First-principles data

orthorhombic Ba4AgAu3As2P2 (space group Imm2) / DFT-r2SCAN / avg. distance from Au to its 3 NNs 2.607 Å